At the B2GP-PLYP-D3(BJ)//ωB97X-D3(BJ) level, the gas-phase reaction e + NH$_{2}$Br → NH$_{2}$ + Br⁺ + 2e (remark: not checked against measurements) shows a thermochemical onset at 0 K of 13.70 eV.
According to ωB97M-V//ωB97X-D3(BJ), the gas-phase dissociative electron attachment e⁻ + CHClBrI → CHBrI⁻ + Cl (remark: not checked against measurements) has a thermochemical onset at 0 K of 1.38 eV.
According to r²SCAN-D4//ωB97X-D3(BJ), the gas-phase ion-pair formation e⁻ + GeMe(NH2)3 → GeMe(NH2)2⁺ + NH2⁻ + e⁻ (remark: not checked against measurements) has a thermochemical onset at 0 K of 8.92 eV.
At the B2GP-PLYP-D3(BJ)//ωB97X-D3(BJ) level, the gas-phase dissociative ionization e⁻ + CoH2F → CoH2⁺ (rearranged) + F + 2 e⁻ (remark: not checked against measurements; a ground state's spin is unsure; a species has a lower, rearranged form) shows a thermochemical onset at 0 K of 10.42 eV.
According to r²SCAN-D4//ωB97X-D3(BJ), the gas-phase ion-pair formation e⁻ + GaMe2(NMe3) → GaMe2⁻ + NMe3⁺ + e⁻ (remark: not checked against measurements) has a thermochemical onset at 0 K of 7.36 eV.
At the r²SCAN-D4//ωB97X-D3(BJ) level, the dissociative attachment process e + TeBr(NH$_{2}$) → Br⁻ + Te(NH$_{2}$) in the gas phase (remark: not checked against measurements) shows a thermochemical onset at 0 K of -0.99 eV.
At the r²SCAN-D4//ωB97X-D3(BJ) level, the gas-phase reaction e + GeBr$_{2}$I$_{2}$ → GeBr$_{2}$I + I⁺ + 2e (remark: not checked against measurements) shows a thermochemical onset at 0 K of 12.64 eV.
According to r²SCAN-D4//ωB97X-D3(BJ), the gas-phase dissociative ionization e⁻ + HfOCl → HfCl⁺ + O + 2 e⁻ (remark: not checked against measurements) has a thermochemical onset at 0 K of 14.72 eV.
According to r²SCAN-D4//ωB97X-D3(BJ), electron-induced heterolytic cleavage of gas-phase TiBr into the Ti cation and the Br anion (remark: not checked against measurements) has a thermochemical onset at 0 K of 7.32 eV.
According to ωB97M-V//ωB97X-D3(BJ), the gas-phase dissociative electron attachment e⁻ + c-C4HF7 → C4HF6⁻ (SMILES F[C]1C(F)C(F)(F)C1(F)F) + F (parent molecule: heptafluorocyclobutane) (remark: not checked against measurements) has a thermochemical onset at 0 K of 2.24 eV.
According to CCSD(T)//ωB97X-D3(BJ), the gas-phase dissociative electron attachment e⁻ + AlMe(SiH3) → Al(SiH3) + CH3⁻ (remark: not checked against measurements) has a thermochemical onset at 0 K of 1.96 eV.
At the PBE0-D3(BJ)//ωB97X-D3(BJ) level, the gas-phase dissociative ionization e⁻ + Ta(NtBu)Cl → Ta(NtBu) + Cl⁺ + 2 e⁻ (remark: not checked against measurements) shows a thermochemical onset at 0 K of 17.59 eV.
At the r²SCAN-D4//ωB97X-D3(BJ) level, the gas-phase DEA channel Zr(SiCl$_{3}$)Cl$_{3}$ + e⁻ → Zr(SiCl$_{3}$)Cl$_{2}$⁻ (rearranged) + Cl (remark: not checked against measurements) shows a thermochemical onset at 0 K of 1.04 eV.
At the CCSD(T)//ωB97X-D3(BJ) level, dissociative electron capture by Sn(SH) to form Sn + SH⁻ in the gas phase (remark: not checked against measurements; an atom's spin-orbit lowering may be too small) shows a thermochemical onset at 0 K of 0.68 eV.
According to PBE0-D3(BJ)//ωB97X-D3(BJ), the electron-induced dipolar dissociation of gaseous BCl$_{2}$(PH$_{3}$) into Cl⁻ and BCl(PH$_{3}$)⁺ (remark: not checked against measurements) has a thermochemical onset at 0 K of 7.86 eV.
According to B2GP-PLYP-D3(BJ)//ωB97X-D3(BJ), the dissociative attachment process e + BCl$_{2}$ → Cl⁻ + BCl in the gas phase (remark: not checked against measurements) has a thermochemical onset at 0 K of 0.01 eV.
According to CCSD(T)//ωB97X-D3(BJ), the gas-phase dissociative ionization e⁻ + GaMe(SMe) → GaMe + SMe⁺ + 2 e⁻ (remark: not checked against measurements) has a thermochemical onset at 0 K of 11.00 eV.
At the B2GP-PLYP-D3(BJ)//ωB97X-D3(BJ) level, the gas-phase electron-impact dissociative ionization Ti(OH)$_{4}$ + e⁻ → OH⁺ + Ti(OH)$_{3}$ + 2e⁻ (remark: not checked against measurements) shows a thermochemical onset at 0 K of 17.45 eV.
At the PBE0-D3(BJ)//ωB97X-D3(BJ) level, electron-impact cracking of LaOCl gas to LaCl⁺ + O + 2e⁻ (remark: not checked against measurements) shows a thermochemical onset at 0 K of 13.13 eV.
At the PBE0-D3(BJ)//ωB97X-D3(BJ) level, the gas-phase dissociative electron attachment e⁻ + Al(iPr)2 → Al(iPr) + iPr⁻ (remark: not checked against measurements) shows a thermochemical onset at 0 K of 1.91 eV.
According to B2GP-PLYP-D3(BJ)//ωB97X-D3(BJ), the gas-phase dissociative electron attachment e⁻ + GeCl(NMe2)2 → GeCl(NMe2) + NMe2⁻ (remark: not checked against measurements) has a thermochemical onset at 0 K of 0.49 eV.
At the CCSD(T)//ωB97X-D3(BJ) level, electron-impact cracking of PdOCl gas to PdCl⁺ + O + 2e⁻ (remark: not checked against measurements) shows a thermochemical onset at 0 K of 12.35 eV.
At the B2GP-PLYP-D3(BJ)//ωB97X-D3(BJ) level, dissociative electron attachment to gas-phase GeCl$_{2}$(NH$_{3}$) producing GeCl$_{2}$⁻ and NH$_{3}$ (remark: not checked against measurements) shows a thermochemical onset at 0 K of -0.57 eV.
According to B2GP-PLYP-D3(BJ)//ωB97X-D3(BJ), the gas-phase ion-pair formation e⁻ + InMe2(CF3) → InMe2⁺ + CF3⁻ + e⁻ (remark: not checked against measurements) has a thermochemical onset at 0 K of 6.87 eV.